a Si dangling bond (backed by two Si and one O) near the interface of SiO2 on Si(001) (1.2 Å into the Si from interface 1, total charge 0, reaction: Si-H + HF → Si-F + H2) was studied in HSE06 (remark: one path at one site in one model; not checked against measurements), where its relative energy of the transition structure (zero: neutral passivated defect alone + gaseous HF) equals 1.20 eV, its E$_{final}$ − [E(isolated neutral passivated site) + E(HF, gas)] equals -1.14 eV and its reaction energy at infinite separation of reactants and products equals -1.15 eV. Within CCSD(T)//ωB97X-D3(BJ), gaseous MnCl(CO) (name: carbonylchloromanganese) (remark: not checked against measurements; spin-contaminated; the ion may have a lower form) is found to have an adiabatic electron affinity of 1.24 eV and a vertical electron detachment energy of the anion of 1.48 eV. gas-phase formation of the bare Ba⁺ ion via e⁻ + Ba(OH) → Ba⁺ + OH + 2e⁻ was studied in B2GP-PLYP-D3(BJ)//ωB97X-D3(BJ) (remark: not checked against measurements), where its 0 K thermochemical limit for the reaction equals 9.60 eV. Within r2SCAN+rVV10, Si on graphene (one adsorbed atom) (remark: this method missed its lab check on barriers) is found to have a minimum activation energy for surface diffusion by hopping of 0.029 eV. Within PBEsol + Boltzmann transport with electron-phonon scattering, L21 AlHfCu$_{2}$ (remark: the same calculation in r2SCAN missed its lab check) is found to have a resistivity due to electron-phonon scattering at 295 K of 13.3 μΩ·cm and a λ$_{mfp}$ at 295 K, from ρλ/ρ$_{e}$-ph of 8.75 nm. AuSn2 (space group Pbca) (r2SCAN structure, axes a < b < c) was studied in LAK + Boltzmann transport with a constant relaxation time (remark: the same calculation in r2SCAN missed its lab check on Hall coefficients for a constant mean free path; the mean Hall coefficient's sign depends on the scattering that is assumed), where its ordinary Hall coefficient for B ∥ a and ω$_{cτ}$ ≪ 1 at 295 K (R$_{H}$ < 0 for electrons) equals 0.778 ×10⁻¹⁰ m³/C, its ordinary Hall effect (OHE) coefficient in a weak b-axis magnetic field at 295 K (negative for electrons) equals -2.77 ×10⁻¹⁰ m³/C, its low-field ordinary R$_{H}$ (295 K, H ∥ c) equals -19.2 ×10⁻¹⁰ m³/C and its orientation-averaged normal Hall coefficient at 295 K (low field, negative for n-type conduction) equals -7.06 ×10⁻¹⁰ m³/C. Within r2SCAN, a Ni–vacancy defect pair (Ni$_\text{Mo}$–V$_\text{Mo}$) in Mo (molybdenum) (in the lowest-energy configuration along its migration path) (remark: the same calculation in PBEsol missed its lab check) is found to have a relaxation volume ΔV$_{rel}$ of -9.8 Å3. Within r2SCAN+rVV10, a vacancy of Sn in free-standing monolayer 1T-SnSe2 (remark: the carrier is lower when delocalised; the same atoms are lower as another defect; such values missed their lab check) is found to have a (0/-) defect level above the top of the valence band of 1.42 eV, a (0/-) defect level below the bottom of the conduction band of -0.31 eV and an ε(0/-1) vs. vacuum of -4.92 eV. Within transition-state theory on RPBE//r2SCAN+rVV10, the reaction SiH2Cl* → SiH2* + Cl* (decomposition of an adsorbed fragment; the group's Cl moves to a surface Si atom that is three or more bonds from its site, and its Si atom bonds to a surface Si atom that is two bonds from its site) at the two atoms of one dimer (Si-SiH2Cl and Si-Cl) on (001)-(2×1) surface of Si, clean away from the reaction site (in-plane supercell area 2.36 nm²) (remark: r2SCAN+rVV10 missed its lab check on barriers; a state with two lone dangling bonds may have a lower, spin-polarized form) is found to have a log10(k/s⁻¹) at 400 °C of 5.6, a log10(k/s⁻¹) at 600 °C of 7.1, a log10(k/s⁻¹) at 800 °C of 8.0 and a log10(k/s⁻¹) at 1000 °C of 8.6. The band of the antisymmetric As-H stretch of AsH2 bonded to Ge (one mode per cell) at the reacting site after the step AsH3(g) + H* → AsH2* + H2(g) (at a surface Ge atom) on H-covered Ge(111) surface (1.2 nm² per periodic cell) was studied in r2SCAN+rVV10 (remark: the product may have lower forms), where its mean bond distance of the stretching bonds equals 1.523 Å and its Cartesian IFC between the bonded atoms in the bond direction equals 16.6 eV/Å². HfCl4 adsorbed on a full inhibitor layer of butanethiol (bound by BuSH + OH* → C4H9S* + H2O; 5.2 per nm²) on amorphous InGaZnO$_{4}$ surface with an OH density of 6.9 nm⁻² (in-plane cell area 1.16 nm²) was studied in rev-vdW-DF2//r2SCAN+rVV10 (remark: not checked against measurements; one patch of a glass that a learned potential made; the slab has a lower form), where its E$_{ads}$ of the molecule (negative = bound) equals -0.20 eV. an extra Cl atom in amorphous Ru50Ta50 (in one cell, at the highest saddle of the easiest endless path, with nearby atoms Ru 2.24, Ta 2.32, Ta 2.36, Ta 2.37, Ru 2.68, Ta 2.92 Å away, without zero-point energy) was studied in RPBE on rescaled r2SCAN geometries (remark: not checked against measurements; a site's energy may be too low, if the glass itself settled; an unconverged hop may be higher; for H in metallic glasses such barriers are mostly above the measured ones; a learned potential made the glass), where its diffusion energy barrier equals 2.00 eV. Within r2SCAN+rVV10, one NO molecule in borophosphosilicate glass with three B and two P to 14 Si (modelled as Si28B6P4O75) (at one cell's lowest site, centred 2.89 Å from the nearest atom of the undisturbed glass, closest contact N to O 2.78 Å, at rest) (remark: the glass is a bond-switching model; the search can miss sites where the gas takes an electron or reacts) is found to have a highest harmonic frequency from the guest-only partial Hessian of 1980 1/cm, a guest harm. vib. freq. (2nd highest, glass fixed) of 140 1/cm, a rigid-host harmonic frequency ω of guest mode 3 (in descending order of frequency) of 120 1/cm, a 4th highest guest harmonic frequency in the frozen-host approximation of 100 1/cm, a 5th highest guest harmonic frequency in the frozen-host approximation of 80 1/cm and a 6th highest guest harmonic frequency in the frozen-host approximation of 60 1/cm. SiH3SiHSiH3 adsorbed on Si-terminated TaSi2(10-12) was studied in rev-vdW-DF2 (remark: an adsorbate has partly split; some starts fell apart, so it may be short-lived), where its q$_{Bader}$(ads) equals -0.46 e, its work-function difference between the surface with and without the adsorbate, one adsorbate per 1.53 nm² equals -0.12 eV and its highest harmonic vibrational frequency of the adsorbate equals 2141 1/cm. The reaction Hf-O + NH3 → Hf-NH2 + H-O of one molecule with one Hf-O bond in amorphous HfO$_{2}$ network (at the saddle point of the reaction at a single typical 2.04 Å bond, target Hf 6-fold coordinated by O, leaving O 3-fold by Hf at 103° and 140° to the bond) was studied in r2SCAN+rVV10 (remark: a learned potential made the glass; other bonds change too; the attacked bond doesn't fully break), where its imaginary wavenumber ν̃‡ with the spectator glass atoms fixed equals 627 1/cm, its leaving-group distance d(Hf–O_lg) at the attacked Hf equals 2.20 Å, its Hf–N distance (attacked atom to the molecule's N) equals 2.38 Å, its separation between the incoming molecule's N and the transferred H equals 1.28 Å and its d(O_leaving–H_transferred) equals 1.16 Å. a pair of neutral Sr and Ag atoms in vacuum (minimum-energy electronic state among those found) was studied in scalar-relativistic r2SCAN, where its energy of the next electron configuration found above the lowest at 0.8 Å separation equals 0.38 eV, its energy of the next electron configuration found above the lowest at 0.9 Å separation equals 0.69 eV, its energy of the next electron configuration found above the lowest at 1 Å separation equals 0.72 eV, its energy of the next electron configuration found above the lowest at 1.1 Å separation equals 0.69 eV, its energy of the next electron configuration found above the lowest at 1.2 Å separation equals 0.59 eV and its energy of the next electron configuration found above the lowest at 1.3 Å separation equals 0.45 eV. Within PBEsol, wurtzite-structure GaN with 8.33% of its cation sites occupied by La ((0001)-oriented film at +2% biaxial strain, single Ga$_{44}$La$_{4}$N$_{48}$ special quasirandom structure) (remark: not checked against measurements) is found to have an a of 3.318 Å and a unit-cell parameter c of 5.189 Å. Within ωB97M-V//PBE0-D3(BJ), the gas-phase reaction CH3C(CH2)OH → CH2C(CH2)OH + H (remark: not checked against measurements) is found to have an enthalpy of reaction at 298 K of 377.6 kJ/mol. Rh(CH$_{2}$CHCH$_{2}$)(CO)$_{2}$* → Rh(CO)$_{2}$* + CH$_{2}$CHCH$_{2}$* on Rh(211) was studied in optB88-vdW//rev-vdW-DF2 (remark: this method puts whole depositions too far uphill), where its ΔE$_{rxn}$ (species adsorbed separately) equals -0.42 eV. A Te-on-O substitution (Te$_\text{O}$) in monoclinic zirconium dioxide (minimum-energy configuration at every charge state) was studied in HSE06 (remark: the supercell may bias an open shell's anisotropy; not checked against measurements), where its lowest principal value of the defect elastic dipole, q = -1, Fermi energy at the valence-band maximum (expansion positive) equals 7.5 eV, its middle principal elastic dipole moment at charge -1, Fermi level at VBM (sign convention: positive expands the crystal) equals 20.0 eV and its P$_{max}$(q = -1, E$_{F}$ = E$_{VBM}$), largest eigenvalue of the elastic dipole tensor (positive = expansion) equals 39.1 eV. Within PBEsol ΔSCF on r2SCAN+rVV10 geometries, SiO$_{2}$(0001) (α-quartz, 9.7 geminal silanols/nm²) (remark: its lab check passed, but had no case like this) is found to have an interior Si 2p3/2 BE (depth ≈ 5 Å, vs. E$_{vac}$, one-point calibration to experiment) of 108.44 eV and an interior O 1s BE (depth ≈ 5 Å, vs. E$_{vac}$, one-point calibration to experiment) of 537.98 eV. B in place of one N atom in the top plane of the N-terminated ε-TaN(10-11) surface was studied in rev-vdW-DF2, where its signed vertical distance of B above the clean slab's top atoms equals 0.34 Å, its deviation of the boron atom from the regular lattice position equals 0.34 Å, its shortest B–Ta distance equals 2.12 Å, its B Bader charge equals -1.07 e and its maximal displacement magnitude among host atoms equals 0.08 Å. Within HSE06 (relaxed in HSE06), fluorine interstitial defect in a-In-Zn-O, In/Zn = 1/2 (fluoride site at q = -1, bond lengths F–Zn 2.03 Å, F–In 2.33 and 2.36 Å, Fermi level at the CBM, relative to ½F$_{2}$) (remark: a learned potential made the glass; not checked against measurements; one site in one model) is found to have a ΔE$_{f}$ (charge -1) of -2.83 eV. The reaction Mo(NMe2)4 → C8H23MoN4* + H* (by C-H scission, on the surface's metal atoms; Mo(NMe2)4 = tetrakis(dimethylamido)molybdenum) at a full inhibitor layer of butanethiol (bound by BuSH → C4H9S* + ½ H2; 5.6 per nm²), less one molecule per cell, on clean TiN(100) (in-plane cell area 1.78 nm²) was studied in r2SCAN+rVV10 (remark: not checked against measurements; from a constrained structure, not a true saddle; the inhibitors move aside, over an unknown barrier; the reference layer relaxed to a lower form), where its apparent barrier (transition state vs. separated reactants) equals 3.17 eV and its ΔE‡ shift of the TS level by the inhibitor (inhibited − uninhibited, best site on each) equals 6.13 eV. Within r2SCAN-D4//ωB97X-D3(BJ), the gas-phase dissociative electron attachment e⁻ + Co(NMe2) → Co⁻ + NMe2 (remark: not checked against measurements; a ground state's spin is unsure) is found to have a 0 K thermochemical limit for the reaction of 1.37 eV. Within ωB97X-D3(BJ), gaseous TaCl4(OH)⁺ (doublet, cation of: tetrachloro(hydroxo)tantalum) is found to have a largest Cl–Ta–O bond angle of 154 °. A C atom (bonded to 3 H and C; 3.7 Å above the adsorbate-free surface's top heavy atom) of intact adsorbed Ru(EtCp)2 on (2×2) phase of fcc-site O on Ir(111) at 1/4 ML coverage (θ = 0.98 nm⁻²) was studied in r2SCAN on r2SCAN+rVV10 geometries (remark: partly dissociated, with a bond stretched by over 18%), where its ground-state q$_{Bader}$(C) equals 0.10 e. Al(CH$_{3}$CH(CH$_{2}$)CH$_{3}$)F$_{2}$* → Al(CH$_{3}$CH(CH$_{2}$)CH$_{3}$)F* + F* on the Al-terminated γ-TiAl(110) surface was studied in harmonic transition-state theory on rev-vdW-DF2 (remark: this method missed its lab check on barriers), where its decadic logarithm of the forward rate coefficient in s⁻¹ at 200 °C equals 6.7, its decadic logarithm of the forward rate coefficient in s⁻¹ at 300 °C equals 7.8, its decadic logarithm of the forward rate coefficient in s⁻¹ at 400 °C equals 8.6, its log10 of the reverse rate constant in s⁻¹ at 300 °C, per site at unit coverages equals 11.1 and its log10 of the fraction of gas-phase collisions with the surface that lead to reaction at 300 °C equals 0.0. Within r2SCAN+rVV10, wurtzite-structure GaN with 25% of its cation sites occupied by Fe (zero stress, single Ga$_{36}$Fe$_{12}$N$_{48}$ SQS, monodomain state) (remark: not checked against measurements; the gap is narrow, which makes responses unsure; an electronic state is unsure) is found to have a C$_{11}$ of 329 GPa, a C$_{12}$ of 142 GPa, a C$_{13}$ of 115 GPa, a C$_{33}$ of 355 GPa and a C$_{44}$ of 83 GPa. Ga$_{3}$Ta (space group I4/mmm) (DFT-r2SCAN optimised crystal structure) was studied in r2SCAN, where its ballistic conductance per unit area across the (001) plane equals 0.181 ×10¹⁵ S/m², its ballistic conductance per unit area across the (100) plane equals 0.163 ×10¹⁵ S/m², its ballistic conductance per unit area across the (110) plane equals 0.160 ×10¹⁵ S/m², its ballistic conductance per unit area across the (101) plane equals 0.170 ×10¹⁵ S/m² and its ballistic conductance per unit area across the (111) plane equals 0.164 ×10¹⁵ S/m². Within ωB97M-V//r2SCAN+rVV10, pyridine adsorbed on β-Si3N4(0001) with 6.0 NH2 and 6.0 NH per nm² (coverage 0.67 per nm², intact) (remark: not checked against measurements) is found to have an E$_{ads}$ (negative for stable adsorption) of -0.46 eV. gaseous Ir(OH) (name: hydroxoiridium) was studied in ωB97M-V//ωB97X-D3(BJ) (remark: not checked against measurements; not a one-electron transition, so may not be a spectrum's first strong band), where its VIE equals 8.76 eV and its vertical first electron affinity equals 1.16 eV.